Simulation summary

With DD-PBE0 on HSE06 geometries, we obtain for a C dopant on a N site neighboring a Li dopant on an Al site (CN–LiAl) in aluminum nitride (AlN) (charge 0, spin 1/2, about Cs symmetry, nucleus: Al with 3 N at 1.84 to 2.01 Å, 1 C at 1.90 Å and 2 Al at 2.53 Å, 1.9 Å from the atom with the most spin) (remark: this charge is never the stable one; the isotropic part lacks core polarization) a ²⁷Al isotropic hyperfine coupling constant of -33.4 MHz and a ²⁷Al dipolar hyperfine coupling b (A_∥ = a_iso + 2b) of -0.61 MHz.